Computed values

* hydroxylated α-cristobalite SiO2(101) (single silanols, 4.9 OH/nm²), surface O atom (bonded to Si, and to Hf of the adsorbate; 0.4 Å below the adsorbate-free surface's top heavy atom) beside the adsorbed product of the step Hf-O-H* + InMe3 → Hf-O-InMe2* + CH4 (earlier: HfCl4 binds at O-H and loses Cl as HCl, then H2O replaces the grafted group's Cl with OH, releasing HCl (three times)), surface coverage 0.61 nm⁻²: PBEsol ΔSCF on r2SCAN+rVV10 geometries (remark: its lab check passed, but had no case like this; the product may have lower forms) O 1s BE (vs. E_vac of the adsorbate-free surface, one-point calibration to experiment) 537.14 eV, O 1s chemical shift referenced to the substrate's own O 1s line -0.80 eV
* clean α-Al2O3(0001) surface, surface O atom (bonded to 5 Al; 2.2 Å below the adsorbate-free surface's top heavy atom; one of 2 alike) beside reacted SiF2 (split into Si (on O) and 2 × F (on Al)), surface coverage 0.73 nm⁻²: PBEsol ΔSCF on r2SCAN+rVV10 geometries (remark: its lab check passed, but had no case like this; other products may be lower) O 1s BE (vs. E_vac of the adsorbate-free surface, one-point calibration to experiment) 535.83 eV, O 1s chemical shift referenced to the substrate's own O 1s line 0.37 eV
* hydroxylated monoclinic HfO2(-111), with 2.3 terminal OH and 2.3 bridging OH per nm², surface O atom (bonded to H and Hf, and to Si of the adsorbate; donating an H bond to O; 0.4 Å above the adsorbate-free surface's top heavy atom) beside reacted SiMe3(OMe) (split into C3H9Si (on O) and CH3O (on Hf)), coverage 0.76 per nm²: PBEsol ΔSCF on r2SCAN+rVV10 geometries (remark: its lab check passed, but had no case like this; other products may be lower) O 1s BE (vs. E_vac of the adsorbate-free surface, one-point calibration to experiment) 537.42 eV, O 1s chemical shift referenced to the substrate's own O 1s line 2.08 eV
* bare amorphous InGaZnO4, O atom (bonded to C and Si; O-C 1.42 Å, O-Si 1.64 Å) of intact adsorbed Si(OEt)4, coverage 0.86 per nm²: PBEsol ΔSCF on r2SCAN+rVV10 geometries (remark: its lab check passed, but had no case like this; one small patch, and a learned potential made the glass; at best metastable, as a reacted form is lower) O 1s BE (vs. E_vac of the adsorbate-free surface, one-point calibration to experiment) 537.63 eV, O 1s chemical shift referenced to the substrate's own O 1s line 1.54 eV